Simulation summary

Task: estimate the r²SCAN result for LuSc2P3 (P-3m1, No. 164).
Answer: density 5.07 g/cm³, energy above competing phases 6 meV/atom, cohesive energy 5.48 eV/atom and states at Fermi level 0.10 per eV per atom

Q: What does r²SCAN give for LaNi2Zn3 (P6/mmm, No. 191)?
A: The density is 7.79 g/cm³, the energy above competing phases is -4 meV/atom, the cohesive energy is 3.31 eV/atom and the states at Fermi level is 0.68 per eV per atom.

Q: What does r²SCAN+rVV10 give for PdO2 (Pnnm, No. 58)?
A: The density is 6.91 g/cm³, the energy above competing phases is 29 meV/atom and the cohesive energy is 3.86 eV/atom.
Experimentally, PdO2 (rutile, P42/mnm) has a density of 7.44 g/cm³ (powder, pycnometric).

Task: estimate the r²SCAN result for Pb15GdGeS15 (I4mm, No. 107).
Answer: density 7.45 g/cm³, energy above competing phases 53 meV/atom, cohesive energy 3.63 eV/atom and states at Fermi level 0.17 per eV per atom

Task: estimate the r²SCAN result for GdO (P3m1, No. 156).
Answer: density 8.11 g/cm³, energy above competing phases 81 meV/atom, cohesive energy 6.45 eV/atom and states at Fermi level 0.13 per eV per atom

Q: What does r²SCAN+U give for AlVO3 (R-3, No. 148)?
A: The density is 4.48 g/cm³ and the energy above competing phases is 24 meV/atom.

Q: What does r²SCAN give for KSr5Ni8Zn4Ge7As5 (P4mm, No. 99)?
A: The density is 5.94 g/cm³, the energy above competing phases is 92 meV/atom, the cohesive energy is 3.69 eV/atom and the states at Fermi level is 0.49 per eV per atom.

Q: What does r²SCAN+U+rVV10 give for T′-La2CuO4 (I4/mmm, No. 139)?
A: The density is 6.75 g/cm³ and the energy above competing phases is -14 meV/atom.
As measured, La2CuO4 (Cmce) has a density of 7.03 g/cm³ (single crystal, annealed in N2).

Q: What does r²SCAN give for YTi31C31H (P4mm, No. 99)?
A: The density is 4.90 g/cm³, the cohesive energy is 7.00 eV/atom and the states at Fermi level is 0.128 per eV per atom.

Task: estimate the r²SCAN+rVV10 result for Sc31As10S30 (P-1, No. 2).
Answer: density 3.51 g/cm³, energy above competing phases 39 meV/atom, cohesive energy 5.58 eV/atom and states at Fermi level 0.17 per eV per atom

Q: What does r²SCAN+D4 give for β-GaGeTe?
A: The density is 5.37 g/cm³ and the energy above competing phases is -2 meV/atom.
Experiment gives GaGeTe (rhombohedral, R-3m) a density of 5.3 g/cm³ (directly measured, below X-ray density).

Task: estimate the GGA-PBEsol result for LaNi4 (R-3m, No. 166).
Answer: density 8.65 g/cm³, energy above competing phases 32 meV/atom and states at Fermi level 0.87 per eV per atom

Task: estimate the r²SCAN+D4 result for BiSb3O4(AsO4)4 (P1, No. 1).
Answer: density 4.93 g/cm³ and energy above competing phases 60 meV/atom

Task: estimate the r²SCAN+rVV10 result for CsScTe2 (R-3m).
Answer: density 5.07 g/cm³, energy above competing phases -34 meV/atom and cohesive energy 3.98 eV/atom

Q: What does r²SCAN give for LiCuSi2B12 (Cc, No. 9)?
A: The density is 3.01 g/cm³, the energy above competing phases is 28 meV/atom and the cohesive energy is 5.67 eV/atom.

Q: What does r²SCAN give for Os4ZnAl6Si (P21)?
A: The density is 10.31 g/cm³ and the cohesive energy is 5.54 eV/atom.

Task: estimate the r²SCANh result for CaLaO2 (R-3m, No. 166).
Answer: density 5.71 g/cm³ and energy above competing phases 107 meV/atom

Task: estimate the r²SCAN+rVV10 result for Ta4Nb3Te14 (Ama2, No. 40).
Answer: density 7.64 g/cm³, energy above competing phases 34 meV/atom and cohesive energy 4.67 eV/atom

Q: What does r²SCAN give for WMoC (Pca21, No. 29)?
A: The density is 13.00 g/cm³, the energy above competing phases is 49 meV/atom, the cohesive energy is 7.15 eV/atom and the states at Fermi level is 0.48 per eV per atom.

Q: What does r²SCAN give for NaLaTa2O7 (Ima2, No. 46)?
A: The density is 7.20 g/cm³ and the cohesive energy is 6.91 eV/atom.

Task: estimate the r²SCAN+D4 result for orthorhombic CuTe.
Answer: density 6.95 g/cm³, energy above competing phases 9 meV/atom and states at Fermi level 0.36 per eV per atom
In experiments on it, the density is 7.09 g/cm³ (orthorhombic, 298 K).

Task: estimate the r²SCAN result for Mn2Co5Ir13 (P4/mmm, No. 123).
Answer: density 18.07 g/cm³, energy above competing phases 48 meV/atom, cohesive energy 6.20 eV/atom and states at Fermi level 0.93 per eV per atom

Q: What does r²SCAN+rVV10 give for CsNaLa2Th5Sb8 (P3m1, No. 156)?
A: The density is 7.22 g/cm³, the energy above competing phases is 35 meV/atom, the cohesive energy is 4.88 eV/atom and the states at Fermi level is 0.42 per eV per atom.

Task: estimate the r²SCAN result for Ba2ZnTeF4 (Pm).
Answer: density 5.39 g/cm³ and cohesive energy 4.59 eV/atom

Q: What does r²SCAN+rVV10 give for CsY14Zr7Ni14Si14Cl14 (P-3, No. 147)?
A: The density is 4.16 g/cm³, the energy above competing phases is 32 meV/atom, the cohesive energy is 5.45 eV/atom and the states at Fermi level is 0.37 per eV per atom.

Task: estimate the r²SCAN+rVV10 result for MgCdSb4SiBr8 (Cm, No. 8).
Answer: density 4.37 g/cm³ and cohesive energy 2.87 eV/atom

Q: What does r²SCAN give for Li2MgNi3O8 (P4332)?
A: The density is 4.38 g/cm³, the energy above competing phases is -23 meV/atom and the cohesive energy is 4.56 eV/atom.

Task: estimate the r²SCAN result for Mg3CdS4 (Pm-3m).
Answer: density 3.53 g/cm³ and cohesive energy 3.67 eV/atom

Task: estimate the r²SCAN result for BeCdSi2As4 (I-4, No. 82).
Answer: density 4.64 g/cm³, energy above competing phases 44 meV/atom and cohesive energy 3.42 eV/atom

Task: estimate the rev-vdW-DF2 result for tetradymite (Bi2Te2S) (R-3m).
Answer: density 7.36 g/cm³ and energy above competing phases -14 meV/atom
Experiment gives it a density of 7.581 g/cm³ (tetradymite, natural mineral).

Task: estimate the r²SCAN+rVV10 result for Sc3AlN2 (P63/mmc).
Answer: density 3.64 g/cm³, energy above competing phases 60 meV/atom, cohesive energy 5.95 eV/atom and states at Fermi level 0.35 per eV per atom

Task: estimate the r²SCAN+rVV10 result for TcSi7Se8S7F (P1, No. 1).
Answer: density 3.26 g/cm³ and cohesive energy 4.12 eV/atom